{"formula": "AlGa5As6", "sg": "Cm", "xc": "HSE06@PBE", "computed band gap [eV]": 1.06}